revPBE gives the (100) surface of NiCu in C2/m (12.1 Å film) a net moment of 0.1 μB per atom. PBE+D3(BJ) predicts that a (010)-oriented surface of Al1 Ga2 In1 P4 in Cm (4.0 Å film) has a theoretical smallest direct gap of 2.174 eV. PBE+D3(BJ) gives a nanosheet of Ag1 Bi1 P2 Se6 in R-3 (1 layer) a mean distance to the nearest neighbour of 2.336 Å, a height between the outermost atoms of 3.579 Å and a lattice constant a of 6.628 Å. MS2 predicts that a nanosheet of Ge1 Sb2 Se2 Te2 in R3m (1 layer) has a theoretical smallest direct gap of 0.388 eV. DFT (PBE) predicts that In1 N6 Sc1 Y4 in Cm has a density of 5.931 g/cm³, a mean distance to the nearest neighbour of 2.358 Å, a lattice constant a of 17.61 Å, a lattice constant b of 3.409 Å, a lattice constant c of 5.917 Å and a β of the conventional cell of 109.1 °. DFT (PBEsol) gives the (110) surface of LiVF4 in I41/a (6.9 Å film) (remark: doubtful: differences from other cells or methods may come from unequal k-meshes, smearings or other settings) a largest spin moment on one atom of 1.501 μB. GLLB-SC predicts that β-Si3N4 has a theoretical band gap of 7.3 eV. As measured, Si3N4 (amorphous) has a band gap of 5.0 eV (stoichiometric). MACE-MPA-0+D3(BJ) (machine-learned potential) gives a (10-10)-oriented surface of Ga1 In1 O6 Sc2 in P-3m1 (5.8 Å film) a surface energy of 1.2 J/m².